r2SCAN predicts that the (010) surface of ScZrGa2Ge2 (Amm2) (7.7 Å film) has a surface energy of 1.21 J/m².
EAM (force field) predicts that a (11-20)-oriented surface of Ti-Al compound TiAl (P-6m2, No. 187) (5.8 Å thick) has a surface energy of 1.26 J/m².